DFT results

triclinic K3As4OBr2Cl4F7 (No. 1), gap: HSE06, wavelength: 589, thickness: 500 / r2SCAN with independent particles and HSE06's gap, at 589 nm / index of refraction at λ = 589 nm (if hν is below the direct bandgap) 1.68 / birefringence at 589 nm (if below the direct band gap) 0.347